GaRu on amorphous ZrO2
functional: r2SCAN with HSE06 band edges
remark: a learned potential made the glass; doubtful
E_F − E_v at the interface: 3.86 eV

ML Bi2Te3/Ru (11-20) interface
functional: r2SCAN+rVV10 with HSE06 band edges
remark: the sheet didn't stay whole; this method failed a lab check: a barrier's change between two contacts, against spectra
E_F − E_v at the interface: 1.26 eV

amorphous Al2O3 with a Sb metal gate
functional: r2SCAN with HSE06 band edges
remark: a learned potential made the glass; doubtful
E_F − E_v at the interface: 3.96 eV

amorphous Al0.8Tb0.2O0.91N0.39/4H-SiC stack
functional: r2SCAN with hybrid band edges
remark: a learned potential made the glass; 4f levels left out
valence band offset E_v(4H-SiC) − E_v(Al0.8Tb0.2O0.91N0.39): 1.08 eV

amorphous Al2O3 with a Sr3Ta metal gate
functional: r2SCAN with HSE06 band edges
remark: a learned potential made the glass; doubtful
E_F − E_v at the interface: 4.97 eV

amorphous Al2O3 with a Sr3Pt metal gate
functional: r2SCAN with HSE06 band edges
remark: a learned potential made the glass; doubtful
E_F − E_v at the interface: 5.22 eV

ML Bi2Se3/Tl (0001) interface
functional: r2SCAN+rVV10 with HSE06 band edges
remark: this method failed a lab check: a barrier's change between two contacts, against spectra
E_F − E_v at the interface: 1.82 eV

amorphous BaZrO3/4H-SiC stack
functional: r2SCAN with hybrid band edges
remark: a learned potential made the glass
valence band offset E_v(4H-SiC) − E_v(BaZrO3): 1.98 eV

FeSi3 on amorphous ZrO2
functional: r2SCAN with HSE06 band edges
remark: a learned potential made the glass; doubtful
E_F − E_v at the interface: 3.96 eV

amorphous ZrO2 with a Ni3Au metal gate
functional: r2SCAN with HSE06 band edges
remark: a learned potential made the glass; doubtful
E_F − E_v at the interface: 3.44 eV

amorphous ZrO2 with an Al3In metal gate
functional: r2SCAN with HSE06 band edges
remark: a learned potential made the glass; doubtful
E_F − E_v at the interface: 4.30 eV

amorphous ZrO2 with a W3Sb metal gate
functional: r2SCAN with HSE06 band edges
remark: a learned potential made the glass; doubtful
E_F − E_v at the interface: 3.57 eV